DFT results

rhombohedral MgZnSiGeO<sub>6</sub> (#146)
functional: PBE
energy of formation: -2.10 eV per atom